Calculated properties

| Formula | Symmetry | Functional | Formation enthalpy [eV atom⁻¹] |
|---|---|---|---|
| orthorhombic Ca(NH3)2(BH4)2 | Pbcn | r²SCAN+rVV10 | -0.43 |
| EuTiN2 | Pmmn | r²SCAN | -1.66 |
| trigonal KMnInF6 | P-31c | r²SCAN+U | -2.93 |
| orthorhombic Sr2CaMoN4 | Pmn21 | r²SCAN | -1.09 |
| RbTlBeCl4 | P21/m | r²SCAN+rVV10 | -1.80 |
| cubic NiIrZnSn | F-43m | r²SCAN | -0.14 |
| Ba4InGa | P4/mmm | r²SCAN+rVV10 | -0.36 |
| tetragonal Ca2AgIn7 | P-4m2 | r²SCAN | -0.31 |
| Na3Tl3VI8 | R-3m | r²SCAN+U+rVV10 | -0.99 |
| V5Zn2 | I4/mmm | r²SCAN | -0.03 |
| triclinic Rb2Pu3AsO12 | P-1 | r²SCAN+U | -2.35 |
| orthorhombic BaPdThSe3 | Cmcm | r²SCAN+rVV10 | -1.86 |